Calculations on SnHf₂S₂Se₄ (C2) with DFT-HSE06 yield a calculated band-gap energy of 0.79 eV.

Calculations on BaSrSc2Se6 (Cm) with GLLB-SC yield a calculated band-gap energy of 2.94 eV.

Calculations on ordered AlP₀.₄As₀.₆ (I4̄m2) with r2SCAN+D3(BJ) yield a calculated band-gap energy of 1.75 eV.

With vdW-DF-C09, we obtain for NiAs-type MgSe ((0001)-plane biaxial strain: +1%) a calculated band-gap energy of 2.36 eV. As measured, unstrained MgSe (zinc blende, F-43m) has a band gap of 4.05 eV (300 K).